Task: estimate the r2SCAN+rVV10 result for cesium lanthanum samarium sulfide (Cs3LaSm2S6) (space group C2/m, no. 12).
Answer: volume 30.7 Å3/atom